Simulation summary

When Cu3Nb7O19 (space group P63/m, no. 176) is calculated with r2SCAN+U, the net magnetization is 0.0 μB/atom.
When Gd7TiV7SiO32 (space group Fmm2, no. 42) is calculated with hybrid DFT (HSE06) (remark: the magnetic order is undecided), the net magnetization is 0.1 μB/atom.
When L10 PtZn (space group P4/mmm) is calculated with DFT (PBEsol), the net magnetization is 0.0 μB/atom.
We ran DFT (r2SCAN) on K6Ir2O9 (space group Cmcm) and found that its net magnetization is 0.0 μB/atom.
When ordered Cs1.875Li0.125PdI2Cl4 (space group Cm, no. 8) is calculated with HSEsol, the net magnetization is 0.0 μB/atom.
When MnAlTi5TaO16 (space group P2) is calculated with r2SCAN+U (remark: the magnetic order is undecided), the net magnetization is 0.1 μB/atom.
When ordered FeTiTe0.5Se0.5 (space group P-4m2, no. 115) is calculated with r2SCAN+rVV10, the net magnetization is 0.0 μB/atom.
We ran r2SCAN+rVV10 on Ta4V2Re4O29 (space group C2, no. 5) and found that its net magnetization is 0.0 μB/atom.
We ran DFT (r2SCAN) on Pd6SnSi2 (space group P-6, no. 174) and found that its net magnetization is 0.0 μB/atom.
When GaTi17O36 (space group Cmmm, no. 65) is calculated with DFT (r2SCAN), the net magnetization is 0.0 μB/atom.
When TiNbB4 (space group Pmmm, no. 47) is calculated with DFT (LDA), the net magnetization is 0.0 μB/atom.
We ran DFT (r2SCAN) on Ta8C5 (space group P63mc, no. 186) and found that its net magnetization is 0.0 μB/atom.
When CaThSi2 (space group C2/c) is calculated with DFT (r2SCAN), the net magnetization is 0.0 μB/atom.
We ran r2SCAN+rVV10 on lithium fluoride (LiF) (space group Fm-3m, no. 225) and found that its net magnetization is 0.0 μB/atom.
When Ni12Si3Sb (space group Im-3m) is calculated with DFT (PBEsol), the net magnetization is 0.0 μB/atom.
We ran DFT (PBEsol) on CdB14As4P12 (space group P-42m, no. 111) and found that its net magnetization is 0.0 μB/atom.
When NiCu2Al3 (space group R3m, no. 160) is calculated with DFT (r2SCAN), the net magnetization is 0.0 μB/atom.
When Ag3AsSe4 (space group I-42m, no. 121) is calculated with DFT (r2SCAN), the net magnetization is 0.0 μB/atom.
When InGa15N16 (space group I-43m) is calculated with DFT (r2SCAN), the net magnetization is 0.0 μB/atom.
When IrV3O9 (space group P63/mmc, no. 194) is calculated with r2SCAN+U, the net magnetization is 0.0 μB/atom.
When Zr2NbSi2 (space group Cmmm, no. 65) is calculated with DFT (r2SCAN), the net magnetization is 0.0 μB/atom.
We ran DFT (r2SCAN) on defect pyrochlore CsW2O6 and found that its net magnetization is 0.1 μB/atom.
We ran hybrid DFT (HSE06) on Cs3LuH6 (space group C2/m) and found that its net magnetization is 0.0 μB/atom.
We ran DFT (r2SCAN) on CsNb2O4 (space group Pmm2, no. 25) (remark: the magnetic order is undecided) and found that its net magnetization is 0.0 μB/atom.